Calculated properties

orthorhombic Li₂PdO₂(001)/hexagonal YCuO₂(101̄0) interface by r2SCAN+rVV10 with HSE06 band edges => band offset VBM(Li₂PdO₂) − VBM(YCuO₂) -0.55 eV, band offset CBM(Li₂PdO₂) − CBM(YCuO₂) -1.23 eV
Si-terminated RuSi(111) covered by Nb(110) by r2SCAN+rVV10 (remark: this method failed its lab check) => interface separation energy 3.94 J m-2, effective work of adhesion min(W_sep, 2γ_metal) 3.94 J m-2, θc 54 °
rhombohedral InGaZnO₄(112̄0) covered by hexagonal Ru(0001) by r2SCAN+rVV10 (remark: this method failed a lab check: work of separation) => work of separation per unit area 1.76 J m-2
trigonal BaMg₂P₂(101̄1) covered by hexagonal BeO(101̄0) by r2SCAN+rVV10 => work of separation per unit area 0.60 J m-2, minimum distance across the interface d_min 2.09 Å, potential step due to the interface dipole 0.25 eV
B₂O₃(011̄1) covered by Cu(111) by r2SCAN+rVV10 => equilibrium interfacial distance d0 2.36 Å
hcp Tl(0001) covered by cubic TiC(100) by r2SCAN+rVV10 => work of separation per unit area 1.19 J m-2, minimum distance across the interface d_min 2.53 Å, Φ(TiC) − Φ(Tl) 0.95 eV
tetragonal BaZrN₂(001) covered by fcc Co(111) by r2SCAN+rVV10 => minimum distance across the interface d_min 3.19 Å, potential step due to the interface dipole 2.83 eV
F-43m GaP(100) on Fm-3m MnSe(100) by r2SCAN+rVV10 with HSE06 band edges => band offset VBM(GaP) − VBM(MnSe) 0.12 eV, band offset CBM(GaP) − CBM(MnSe) 0.13 eV
hexagonal Ru(101̄0) covered by cubic BaZrO₃(100) by r2SCAN+rVV10 (remark: an idealized interface; this method failed its lab check) => reciprocal of the frozen-ion interface capacitance per unit area -2.3 m²/F, additional equivalent oxide thickness (EOT) with clamped ions -0.8 Å
I4/mmm Mn2Au(001) on P42/mnm MgTa2O6(100) by r2SCAN+rVV10 (remark: this method failed a lab check: work of separation) => work of separation per unit area 1.04 J m-2
a-Nd₀.₆Sc₀.₄O₁.₅ gate dielectric on GaN by dielectric-dependent PBE0 (remark: a learned potential made the glass; 4f levels left out) => theoretical band gap of the dielectric 5.310 eV
a-Si₃N₄ gate dielectric on 4H-SiC by dielectric-dependent PBE0 (remark: a learned potential made the glass) => theoretical band gap of the dielectric 4.655 eV